DFT results

WTiMo2S8 (space group Pmm2), Sb substituting for Mo (site 2 of 2), 1 in 4 by optB88-vdW => electronic density of states near the Fermi level (within about 0.4 eV) 0.277 states/eV per atom
HfTi$_5$C$_3$ (space group C2/m) by r²SCAN+SOC => electronic density of states near the Fermi level (within about 0.4 eV) 0.605 states/eV per atom
Au$_2$Zn$_2$In (100) surface (space group P4/mbm), 11.7 Å thick layer by rev-vdW-DF2 => electronic density of states near the Fermi level (within about 0.2 eV) 0.345 states/eV per atom
V$_5$B$_6$ (space group Cmmm), Mn replacing vanadium (Mn$_\text{V}$) (site 2 of 3), 1 in every 20 substituted by r2SCAN meta-GGA => cell length a 2.963 Å, b-axis length 21.13 Å, lattice constant c 3.027 Å, average nearest-neighbor distance at the 7-coordinate dopant site 2.219 Å, volume change per atom -0.167 %
Y2VAsO8 (space group I-4m2) by DFT (PBEsol) => polycrystalline shear modulus in the Voigt-Reuss-Hill approximation 54.10 GPa, Young's modulus (Voigt–Reuss–Hill average) 143.4 GPa, elastic constant C$_{11}$ 244.0 GPa, elastic constant C$_{12}$ 45.93 GPa, elastic constant C$_{13}$ 89.60 GPa, elastic constant C$_{33}$ 319.7 GPa
spinel magnesium orthogermanate, Be replacing Mg (BeMg), 1 in every 8 substituted by mBEEF => theoretical largest energy gap near the Fermi level 3.584 eV, theoretical highest occupied to lowest unoccupied eigenvalue gap 3.584 eV [measured: Mg2GeO4 (spinel, Fd-3m): optical gap 5.1 eV (film, spectroscopic ellipsometry)]
HgZn3S3Se (space group R3m), (11-20) surface, 5.9 Å film by HSE06 hybrid DFT => mean nearest-neighbor separation 2.331 Å, z$_{max}$ − z$_{min}$ of the slab's atomic positions 4.511 Å, closest atom–atom distance 2.260 Å
Zr$_6$C$_5$O (space group C2/m) by HSE06 hybrid DFT => E$_{form}$ -1.4 eV atom⁻¹
NiGa$_5$ (space group I4/mcm) by r2SCAN meta-GGA (remark: doubtful) => electronic density of states near the Fermi level (within about 0.4 eV) 0.232 states/eV per atom
NbMnAs (10$\bar{1}$0) surface (space group P$\bar{6}$2m), 5.6 Å thick layer by HSE12s (remark: not the ground state) => theoretical energy gap 0.0 eV
Pd2AuBi (space group Fm-3m) by r2SCAN meta-GGA => cell length a 6.630 Å, density 14.10 g/cm³, mean nearest-neighbor separation 2.871 Å, closest atom–atom distance 2.871 Å
MgRhCuSn (space group F$\bar{4}$3m), In replacing Sn (InSn), 7.69% In doping by r2SCAN meta-GGA => electronic density of states near the Fermi level (within about 0.4 eV) 0.396 states/eV per atom
Ba$_4$N$_2$HBr (space group R$\bar{3}$m) by DFT-LDA => theoretical direct gap E$_g$,dir 1.258 eV
Rh2Al5 (space group P63/mmc), Ge substituting for Al (next to 6 Al and 6 Rh), 1 in 20 by HSE06 hybrid DFT => substitution energy 1.7 eV
Ir7Al (space group Fm-3m), neutral Ir vacancy (next to 12 Ir), 32-atom cell by HSE06 hybrid DFT => electronic density of states near the Fermi level (within about 0.4 eV) 0.491 states/eV per atom
CsAuSe3 (space group C2/c), (001) surface, 14.1 Å film by r2SCAN meta-GGA => E$_{surf}$ 0.1 J/m^2
Cs$_2$PtF$_4$Cl$_2$ (100) surface (space group I4/mmm), 3.5 Å thick layer by r2SCAN meta-GGA => electron affinity χ 4.2 eV
MgZn$_5$O$_6$ (space group P2), neutral Zn vacancy (VZn) (site 2 of 3), 24-atom host supercell by DFT (PBEsol) (remark: doubtful: it relaxed to a cell whose proportions differ from the given one's by over 8%) => total magnetic moment per cell 1.797 Bohr magnetons, highest spin magnetic moment among all atomic sites 0.289 Bohr magnetons
La5Sb3Br (space group P63/mcm) by r2SCAN meta-GGA => cell length a 9.680 Å, lattice constant c 6.808 Å
CoCu6Al (space group P4/mmm), neutral Co vacancy, 32-atom cell by HISS (remark: doubtful) => total magnetic moment per cell 1.875 Bohr magnetons
CsZnBr$_3$ (space group C2/m) by DFT-LDA (remark: doubtful: it relaxed to a cell whose proportions differ from the given one's by over 8%) => frequency of the lowest Γ-point optical mode (negative values denote imaginary frequencies) 24.12 1/cm
YNi$_4$As$_2$ (001) surface (space group P4$_2$/mnm), 9.3 Å thick layer by HSE06 hybrid DFT (remark: doubtful: it includes the strain energy of another functional's geometry) => E$_{surf}$ 1.6 J/m^2
Sr$_3$Ca$_4$Zn (space group P4/mmm) by DFT-LDA => electronic density of states near the Fermi level (within about 0.4 eV) 1.145 states/eV per atom
Rb$_2$TeO$_2$F$_4$, slab cut parallel to the (110) plane, ~10 Å slab cut parallel to the {10-10} planes of the hexagonal parent structure by HISS => theoretical energy gap 6.1 eV